DFT results

DFT (r2SCAN) run on orthorhombic TiGaSi (space group Cmcm), -1.2% (001) biaxial strain finished: longest distance from Ga to its first shell of neighbours = 3.151 Å, strain normal to the (001) plane = 0.712 %